At the r2SCAN, of the electrons alone, at long wavelengths level, rhombohedral sodium scandium zirconium nitride NaScZr2N4 (No. 166) shows a refraction index of 2.763 and a birefringence of 0.664.
At the r2SCAN, of the electrons alone level, Ag3Ta3O6(BO3)2 (P-62m) shows a refraction index of 2.140 and a birefringence of 0.078.
At the r2SCAN, of the electrons alone, at long wavelengths level, Mg6HfO8 (Fm-3m) shows a refraction index of 1.780 and a birefringence of 0.000.
At the r2SCAN, of the electrons alone level, tetragonal magnesium zinc telluride Mg3ZnTe4 (No. 121) shows a refraction index of 2.356 and a birefringence of 0.001.
At the r2SCAN, of the electrons alone, at long wavelengths level, monoclinic titanium tin oxide TiSnO4 (No. 13) shows a refraction index of 2.297 and a birefringence of 0.087.
At the r2SCAN, of the electrons alone, at long wavelengths level, LiBaCl3 (R-3c) shows a refraction index of 1.758 and a birefringence of 0.014.
At the r2SCAN, of the electrons alone, at long wavelengths level, rhombohedral sodium lithium tantalum oxide NaLi6TaO6 (No. 166) shows a refraction index of 1.773 and a birefringence of 0.035.
At the r2SCAN, of the electrons alone level, Na2PdC2 (P-3m1) shows a refraction index of 2.558 and a birefringence of 0.979.